- β-Ga2O3 [C2/m], W on Ga's site, charge 0, spin 3/2, on the Ga site with 6 O at a mean 2.00 Å, about Cs symmetry, nucleus: W with 6 O at 2.07 to 2.14 Å, part of the defect and with the most spin: DFT-HSE06 (remark: transition-metal guests' couplings missed their lab check; much of the isotropic part may be the PAW potential's error; the PAW potential made test molecules' isotropic parts too large; the orbital term is left out, and may be large; the isotropic part lacks core polarization; in a test radical the isotropic part was over 25% off the all-electron value) principal ¹⁸³W hyperfine value (smallest in size) -155 MHz, principal ¹⁸³W hyperfine value (middle in size) -158 MHz, principal ¹⁸³W hyperfine value (largest in size) -158 MHz
- InGaZnO4 [P2/m], W on In's site next to a vacancy of Ga, Ga and Zn ordered in rows, charge -1, spin 1/2, on the In site with 6 O at a mean 2.19 Å, about C1 symmetry, nucleus: W with 6 O at 1.80 to 2.10 Å, part of the defect and with the most spin: DFT-HSE06 (remark: transition-metal guests' couplings missed their lab check; sensitive to the k-mesh; much of the isotropic part may be the PAW potential's error; the PAW potential made test molecules' isotropic parts too large; the orbital term is left out, and may be large; the isotropic part lacks core polarization; in a test radical the isotropic part was over 25% off the all-electron value) principal ¹⁸³W hyperfine value (smallest in size) -75.5 MHz, principal ¹⁸³W hyperfine value (middle in size) -83.8 MHz, principal ¹⁸³W hyperfine value (largest in size) -183 MHz
- m-HfO2, substitutional tungsten impurity at the hafnium site paired with a missing hafnium atom (W_Hf–v_Hf), charge -1, spin 1/2, about C1 symmetry, nucleus: W with 7 O at 1.75 to 2.30 Å, part of the defect, 3.67 Å from the atom with the most spin: DFT-HSE06 (remark: transition-metal guests' couplings missed their lab check; this charge is never the stable one; the PAW potential made test molecules' isotropic parts too large; the isotropic part lacks core polarization; in a test radical the isotropic part was over 25% off the all-electron value) principal ¹⁸³W hyperfine value (smallest in size) -0.36 MHz, principal ¹⁸³W hyperfine value (middle in size) -0.43 MHz, principal ¹⁸³W hyperfine value (largest in size) -0.64 MHz